DFT results

| compound | symmetry | case | functional | remark | result |
|---|---|---|---|---|---|
| Mg3Zr2 | R-3m | (10-11) surface, 11.0 Å film | r2SCAN+SOC | - | WF 3.72 eV |
| TlO3Cl | #160 | (11-20) surface plane, thickness t = 11.9 Å | hybrid DFT (HSE06) | - | computed band gap Eg 5.62 eV |
| Ti2Y2O5S2 | #139 | (101) surface plane, thickness t = 11.1 Å | DFT (r2SCAN) | - | IP 4.99 eV |
| Ag5Pt7 | #12 | - | DFT-LDA | - | computed band gap Eg 0.00 eV |
| SnSr5Se6 | #12 | - | hybrid DFT (HSE06) | - | computed direct band gap 3.061 eV; reciprocal of the direction-averaged inverse hole effective mass 1.891 m_0 |
| NbLa6O12 | #148 | (11-20) surface plane, thickness t = 10.2 Å | DFT (PBEsol) | - | γ_surf 0.90 J m-2 |
| AlIn4PSb4 | #8 | neutral aluminum-on-indium antisite (Al_In) (site 4 of 4), vs. pure elements, 30 atoms/cell | hybrid DFT (HSE06) | doubtful: it includes the strain energy of another functional's geometry | defect formation enthalpy ΔHf -0.14 eV |
| InSiS3 | #12 | - | r2SCAN+D3(BJ) | - | me* 0.45 m_0 |
| Pd2Ge | #157 | - | MS-B86bl | - | electronic DOS in a window of about ±0.4 eV centered on the Fermi energy 0.244 states/eV per atom |
| Y2Ba2SbAs | #63 | - | vdW-DF-C09 | - | electronic DOS in a window of about ±0.4 eV centered on the Fermi energy 1.109 states/eV per atom |
| SnSiO3 | R-3 | neutral Sn vacancy, 30-atom cell, from the pure elements | DFT (r2SCAN) | - | defect formation enthalpy ΔHf 5.40 eV |
| Zr6CN4O | #5 | - | HISS | - | computed band gap Eg 0.00 eV |
| Ir3ZrMg2 | #10 | hafnium substitutional on zirconium (Hf_Zr), on 1 of 8 sublattice sites | DFT-LDA | doubtful: it includes the strain energy of another functional's geometry | energy of substitution -0.32 eV |
| GaAl3InIrNd | #69 | - | DFT (r2SCAN) | not the ground state | net magnetic moment μ 0.46 μ_B/atom |
| VInMg2O6 | #146 | neutral indium vacancy (Vac_In), calculated in a cell of 40 atoms | DFT (r2SCAN) | - | net spin magnetic moment per cell 2.998 μ_B; max. atomic spin moment ms 0.655 μ_B |
| hexagonal LiO | - | arsenic substitutional on oxygen (As_O), doped with 25% arsenic | rSCAN | doubtful | net spin magnetic moment per cell 0.076 μ_B; max. atomic spin moment ms 0.031 μ_B |
| LaGaSbBi | C2221 | Te substituting for Sb, 25% Te | r2SCAN+SOC | - | computed HOMO-LUMO energy gap ΔEHL 0.000 eV |
| AlTi4GeN2 | #187 | (11-20) surface plane, thickness t = 6.0 Å | HISS | doubtful: it includes the strain energy of another functional's geometry | γ_surf 2.16 J m-2 |
| SnAg4 | #87 | - | DFT (PBEsol) | - | C33 126.7 GPa; C44 39.61 GPa; Poisson's ratio (Voigt–Reuss–Hill average) 0.382; polycrystalline longitudinal sound velocity 3.710 km/s; S-wave velocity of the polycrystalline material 1.621 km/s; elastic Debye temperature θD 208.7 K |
| AlGaAsSb | #8 | (010) surface plane, thickness t = 8.0 Å | DFT (r2SCAN) | - | WF 4.68 eV |
| HgAs2 | #164 | - | DFT (PBEsol) | - | a-axis lattice constant 3.701 Å; cell parameter along the c axis 5.654 Å; calculated density 8.677 g cm⁻³; mean nearest-neighbour distance 2.704 Å; separation of the closest pair of atoms 2.546 Å |
| Mo2Nb2Zr | #63 | (001) surface plane, thickness t = 7.0 Å | DFT (r2SCAN) | - | electronic DOS in a window of about ±0.2 eV centered on the Fermi energy 1.146 states/eV per atom |
| TiHf3S5Se3 | #8 | 2D sheet, 1L | HSEsol | doubtful | IP 6.46 eV |
| LiLaGe2 | Pnma | Al substituting for Ge (4-fold site), 1 in 16 | HISS | - | electronic DOS in a window of about ±0.4 eV centered on the Fermi energy 0.208 states/eV per atom |